Calculated properties

Pd₂Al₃ (P-3m1, No. 164), isolated [0001] nanowire with a diameter of 0.97 nm, made, 24 atoms per repeat, as Al14Pd10, 300 K, current along the wire by r²SCAN (remark: not checked against measurements) => ballistic conductance 6.25 G₀, ballistic electrical conductance divided by cross-section area 0.654 ×10¹⁵ S/m², ballistic conductance per area normalized to the bulk value 1.50, σ/σ_bulk in the constant relaxation time approximation with τ = τ_bulk 0.975
Al₃Ir (P6₃/mmc, No. 194), isolated [10-10] nanowire with a diameter of 0.56 nm, made, 12 atoms per repeat, as Al9Ir3, 300 K, current along the wire by r²SCAN (remark: not checked against measurements; partly reconstructed from the ideal cut; gapped, so only thermal carriers conduct and the value is very unsure) => ballistic conductance 0.142 G₀, ballistic electrical conductance divided by cross-section area 0.0443 ×10¹⁵ S/m², ballistic conductance per area normalized to the bulk value 0.189, σ/σ_bulk in the constant relaxation time approximation with τ = τ_bulk 0.0362
titanium (P6₃/mmc, No. 194), isolated [2-1-10] nanowire with a diameter of 0.47 nm, made, 3 atoms per repeat, 300 K, current along the wire by r²SCAN (remark: not checked against measurements; magnetic here, unlike the bulk, perhaps spuriously; another spin state competes) => ballistic conductance 3.00 G₀, ballistic electrical conductance divided by cross-section area 1.31 ×10¹⁵ S/m², ballistic conductance per area normalized to the bulk value 2.15, σ/σ_bulk in the constant relaxation time approximation with τ = τ_bulk 3.16, majority-spin fraction of the ballistic conductance 50 %
palladium silicide (P-62m, No. 189), isolated [2-1-10] nanowire with a diameter of 0.96 nm, made, 33 atoms per repeat, as Pd22Si11, 300 K, current along the wire by r²SCAN (remark: not checked against measurements; partly reconstructed from the ideal cut) => ballistic Landauer conductance at μ − E_F = -0.2 eV 1.11 G₀, ballistic Landauer conductance at μ − E_F = -0.1 eV 2.98 G₀, ballistic Landauer conductance at μ − E_F = +0.1 eV 1.94 G₀, ballistic Landauer conductance at μ − E_F = +0.2 eV 1.97 G₀
Al₂Sc (Fd-3m, No. 227), isolated [110] nanowire with a diameter of 0.95 nm, made, 21 atoms per repeat, as Al14Sc7, 300 K, current along the wire by r²SCAN (remark: not checked against measurements; magnetic here, unlike the bulk, perhaps spuriously; another spin state competes) => ballistic conductance 2.69 G₀, ballistic electrical conductance divided by cross-section area 0.295 ×10¹⁵ S/m², ballistic conductance per area normalized to the bulk value 0.542, σ/σ_bulk in the constant relaxation time approximation with τ = τ_bulk 0.273, majority-spin fraction of the ballistic conductance 56 %
TiSi (Pnma), free-standing 1.02 nm diameter [100] nanowire, 36 atoms per repeat, as Ti18Si18, 300 K, current along the wire by PBEsol on rescaled r²SCAN geometries (remark: not checked against measurements; functionals differ widely on its moments) => ballistic conductance 1.62 G₀, ballistic electrical conductance divided by cross-section area 0.156 ×10¹⁵ S/m², ballistic conductance per area normalized to the bulk value 0.614, σ/σ_bulk in the constant relaxation time approximation with τ = τ_bulk 0.159